{"compound": "amorphous mixed oxide of indium, gallium and zinc in the atomic proportions 3:2:1", "system": "In atom (bonded to 6 O; 3.58 Å from the defect) at an O vacancy (charge +2; the missing O was bonded to 1 In, 2 Ga and 1 Zn; nearest metals Zn at 2.4 Å, Ga at 2.5 Å, In at 2.8 Å, Ga at 2.9 Å and Ga at 3.5 Å)", "method": "LAK on r²SCAN geometries", "remark": "such values missed their lab check, which had only other elements; a learned potential made the glass", "C_Q(¹¹⁵In) [MHz]": 201}
{"compound": "In-Zn-O in the amorphous phase (In:Zn at. ratio 5:1)", "system": "In atom (bonded to 6 O at 2.11 to 2.29 Å), defect-free, quenched sample 6", "method": "HSE06 on r²SCAN geometries", "remark": "such values missed their lab check, which had only other elements; a learned potential made the glass", "C_Q(¹¹⁵In) [MHz]": -201}
{"compound": "amorphous mixed oxide of indium, gallium and zinc in the atomic proportions 2:3:1", "system": "In atom (bonded to 6 O; to 5 O without the defect; 3.56 Å from the defect) at an O vacancy with one H 2.1 Å away (charge -1; as H on metal; the missing O was bonded to 1 In and 2 Ga; the metals nearest to the vacant site are Ga at 1.6 Å, Ga at 1.6 Å, In at 2.3 Å, Ga at 3.5 Å and Ga at 3.8 Å)", "method": "LAK on r²SCAN geometries", "remark": "such values missed their lab check, which had only other elements; a learned potential made the glass; metals trap two of the electrons, and in HSE06 such forms are almost never as stable as charge +1", "C_Q(¹¹⁵In) [MHz]": -323}
{"compound": "amorphous mixed oxide of indium, gallium and zinc in the atomic proportions 10:1:1", "system": "In atom (bonded to 6 O; 3.49 Å from the defect) at an O vacancy holding two H (charge +2; as one H on metal and a hydroxyl; the missing O was bonded to 2 Ga and 1 Zn; nearest metals Ga at 1.8 Å, Zn at 1.9 Å, Ga at 2.8 Å, Ga at 3.2 Å and In at 3.5 Å)", "method": "DFT (r2SCAN)", "remark": "such values missed their lab check, which had only other elements; a learned potential made the glass", "C_Q(¹¹⁵In) [MHz]": -256, "electric-field-gradient (EFG) asymmetry η": 0.68}